Calculated properties

Calculations on Na4Hg4TeSe3 (Cm) with r2SCAN+rVV10 yield a ΔHf of -0.64 eV/atom.